r2SCAN run on ordered Sn0.5Ge0.5O2 (No. 65), temperature: 300 finished: lattice thermal conductivity in its best direction at 300 K by the Boltzmann equation in r2SCAN = 37.63 W/(m K), mean lattice thermal conductivity with one isotope of each element at 300 K by the Boltzmann equation in r2SCAN = 33.86 W/(m K), share of the heat-carrying phonons' scattering that is by four-phonon collisions at 300 K by the Boltzmann equation in r2SCAN = 3.4 %, free path beyond which half of the heat is carried at 300 K by the Boltzmann equation in r2SCAN = 62.5 nm, lattice thermal conductivity along a at 300 K by the Boltzmann equation in r2SCAN = 34.67 W/(m K), lattice thermal conductivity along b at 300 K by the Boltzmann equation in r2SCAN = 25.41 W/(m K)
r2SCAN run on LiThSb2 (No. 57) finished: spin polarisation of the current, negative for the minority spin = 0.00 %, lowest plasma frequency of any direction = 0.94 eV, highest plasma frequency in r2SCAN = 5.20 eV, resistivity times mean free path = 40.7 10⁻¹⁶ Ω m², resistivity times mean free path, along the best axis = 17.6 10⁻¹⁶ Ω m², resistivity times mean free path, along the worst axis = 159.6 10⁻¹⁶ Ω m²
r2SCAN+rVV10 run on MgHf3S6 (No. 148) finished: bulk modulus = 65 GPa
r2SCAN run on Ag4Mn3O8 (No. 213) finished: theoretical band gap = 1.3 eV
r2SCAN+U run on Ba3Mo2O8 (No. 15) finished: formation energy = -2.7 eV/atom
HSE06+D3 run on Na4SrBi2 (No. 227) finished: magnetic moment = 0.0 μB/atom
r2SCAN+rVV10 run on Zr2Co2SnTe(01-15) slab (No. 160), NM calculation (remark: may be polar) finished: surface energy = 2.0 J/m2
vdW-DF3-opt2 run on LiNdTe5Se (No. 11) finished: volume = 29 Å³/atom
HSE06, on the structure from r2SCAN+U, of the electrons alone, at long wavelengths run on Mn3TiO8 (No. 6) finished: refractive index = 2.571, birefringence = 0.623
G0W0@r2SCAN run on Y3S4 (No. 139), start: r²SCAN finished: lifetime of electrons at 2 eV by G0W0 = 4.0 fs, inelastic mean free path of electrons at 2 eV by G0W0 = 2.4 nm, lifetime of holes at 2 eV by G0W0 = 24.2 fs, inelastic mean free path of holes at 2 eV by G0W0 = 5.1 nm, inelastic mean free path of electrons at 5 eV by G0W0 = 0.8 nm
r2SCAN+rVV10 run on BaSnO2S(102) slab (No. 123) finished: work function = 5.1 eV
r2SCAN+rVV10 run on NaSiB6 (No. 63) finished: formation energy = 0.0 eV/atom
r2SCAN run on Zr3TaC4 (No. 221) finished: density = 8.35 g/cm³, energy above competing phases = 26 meV/atom, cohesive energy = 7.87 eV/atom, states at Fermi level = 0.20 per eV per atom
r2SCAN run on NdHfSi4C2N5 (Cc), temperature: 300 finished: lattice thermal conductivity in its best direction at 300 K by the Boltzmann equation in r2SCAN = 3.58 W/(m K), mean lattice thermal conductivity with one isotope of each element at 300 K by the Boltzmann equation in r2SCAN = 3.33 W/(m K), share of the heat-carrying phonons' scattering that is by four-phonon collisions at 300 K by the Boltzmann equation in r2SCAN = 9.5 %, free path beyond which half of the heat is carried at 300 K by the Boltzmann equation in r2SCAN = 5.3 nm, lattice thermal conductivity along a at 300 K by the Boltzmann equation in r2SCAN = 3.55 W/(m K), lattice thermal conductivity along b at 300 K by the Boltzmann equation in r2SCAN = 2.82 W/(m K)
r2SCAN run on SmLuO2(O2) (No. 8) finished: formation energy = -3.2 eV/atom
r2SCAN+rVV10 run on ZnB2Se4 (I-42m) finished: density = 5.19 g/cm³, energy above competing phases = 133 meV/atom, cohesive energy = 3.83 eV/atom
G0W0@r2SCAN run on NaMgScSe3 (R3m), gap: G0W0 finished: theoretical least direct gap by G0W0, before the exciton = 3.81 eV
r2SCAN run on CoZn (No. 20) finished: bulk modulus = 146 GPa
r2SCAN+rVV10 run on ZnIn2O2F4 (No. 136) finished: bulk modulus = 136 GPa
ensemble Monte Carlo (on r2SCAN's valleys corrected by HSE06) run on GeO (P212121) finished: maximum drift velocity of electrons = 1.71 10⁷ cm/s, field at which electrons reach 90% of their maximum velocity = 220 kV/cm, electron mobility along the field by Monte Carlo = 200 cm²/(V s), mean energy of electrons at 300 kV/cm = 0.159 eV, mean velocity of electrons over their first 50 nm at 300 kV/cm = 1.69 10⁷ cm/s, drift velocity of electrons at 300 kV/cm = 1.68 10⁷ cm/s
r2SCAN+rVV10 run on RaPrCuS3 (No. 62) finished: formation energy = -1.9 eV/atom
r2SCAN run on TlNi3ScHf3Te8 (Cm) finished: density = 6.45 g/cm³, energy above competing phases = 46 meV/atom, cohesive energy = 4.43 eV/atom
an optimally tuned hybrid with spin-orbit coupling run on wurtzite-stannite Cu2CdSiS4 finished: theoretical band gap = 2.6 eV [lab value: band gap = 2.45 eV (orthorhombic)]
r2SCAN run on Sr2CaTi3Pd6Sb6 (No. 43), temperature: 300 finished: lattice thermal conductivity along c at 300 K by the Boltzmann equation in r2SCAN = 1.63 W/(m K)